With PBEsol on HSE06 geometries, we obtain for P_N-H_i in wurtzite GaN [P63mc, No. 186] (charge 0, spin 1/2, about Cs symmetry, nucleus: Ga with 3 N at 1.92 to 1.94 Å, 1 H at 2.09 Å and 1 P at 2.24 Å, 2.09 Å from the atom with the most spin) (remark: this charge is never the stable one) a ⁶⁹Ga quadrupolar coupling constant C_Q of 17.0 MHz and a ∫(ρ↑ − ρ↓) dV over the atom's Voronoi cell of 0.036 electrons.

With PBEsol on HSE06 geometries, we obtain for V_Ga in monoclinic Ga2O3 (charge +2, spin 3/2, on the Ga site with 4 O at a mean 1.84 Å, about C1 symmetry, nucleus: Ga with 6 O at 1.85 to 2.22 Å, part of the defect, 3.5 Å from the atom with the most spin) (remark: a lower, rearranged state exists; the state is in doubt; the ground state is unsure) a ⁶⁹Ga quadrupolar coupling constant C_Q of 30.7 MHz and a ∫(ρ↑ − ρ↓) dV over the atom's Voronoi cell of -0.007 electrons.